Computed values

Q: What does r²SCAN+SOC give for hole transport in rock-salt SrSe?
A: The Seebeck coefficient at 600 K and a carrier concentration of 1e+18 cm⁻³ is 600 μV/K, the Seebeck coefficient at 600 K and a carrier concentration of 1e+19 cm⁻³ is 403 μV/K, the Seebeck coefficient at 600 K and a carrier concentration of 1e+20 cm⁻³ is 214 μV/K and the Seebeck coefficient at 600 K and a carrier concentration of 1e+21 cm⁻³ is 82 μV/K.

Task: estimate the HSE06+SOC result for electrons in the conduction band of As2 Ge3 P1 (C2/m).
Answer: Seebeck coefficient at 900 K and a carrier concentration of 1e+18 cm⁻³ -610 μV/K, Seebeck coefficient at 900 K and a carrier concentration of 1e+19 cm⁻³ -494 μV/K, Seebeck coefficient at 900 K and a carrier concentration of 1e+20 cm⁻³ -302 μV/K and Seebeck coefficient at 900 K and a carrier concentration of 1e+21 cm⁻³ -139 μV/K